CdRb2GeSe4 (I-42m) by r2SCAN+D3(BJ) -> volume per atom 29.0 Å^3/atom
RuTaAs (F-43m), +1.5% biaxial strain in the (111) plane by HSE06 -> computed bandgap 1.20 eV
MgTiRuIr (F-43m), +2% biaxial strain in the (111) plane, other dimensions held by HSE06 (remark: without LO-TO splitting) -> highest optical phonon frequency at Γ 342 1/cm
Pd7Ti (Fm-3m) by HISS -> bulk modulus B0 187 GPa
Ga3InN3As (Cm) by HISS (remark: doubtful) -> computed lowest direct band-gap energy E_dir 0.326 eV
Pd4NbHf (Pmmm) by HSE06 -> average DOS within approximately ±0.2 eV of the Fermi level 0.292 states/eV per atom
YAlO2S (P4mm) by PBEsol (remark: doubtful) -> reciprocal of the direction-averaged inverse hole effective mass 0.771 mₑ
Sn2Si3Ge3 (Pm), -1% uniaxial strain along [001] by SevenNet-0 (machine-learned potential) -> E_strained − E_unstrained 0.424 meV per atom, stress along the uniaxial loading direction (positive for tension) -0.531 GPa
C2N2 (Pbca), at 1 GPa by r2SCAN+D3(BJ) -> volume per atom 14.8 Å^3/atom
GaZnAgSe3 (Cm) by HSE06 -> computed bandgap 1.07 eV
ordered CdCu2S1.5Se1.5 (P3m1) by PET-MAD-S 1.6 (machine-learned potential) -> bulk modulus B0 68 GPa
ordered Sn0.25Si0.75 (R-3m), +3% biaxial strain in the (0001) plane, other dimensions held by WC -> computed bandgap 0.00 eV
CuMo (Pmma) by PET-OMAD-S (machine-learned potential) -> volume per atom 13.4 Å^3/atom
CuTlS (P4/nmm) by vdW-DF-C09 -> volume per atom 20.3 Å^3/atom
CoY2Ge3 (Cm) by PBEsol+DMFT -> largest lasting magnetic moment of any d shell in the paramagnetic regime 0.139 μ_B, largest equal-time local magnetic moment of any d shell 1.399 μ_B, quasiparticle mass enhancement 1.133
Fe5Zr (F-43m), at 5 GPa by r2SCAN -> lowest optical phonon frequency at Γ (imaginary shown as negative) 174.4 1/cm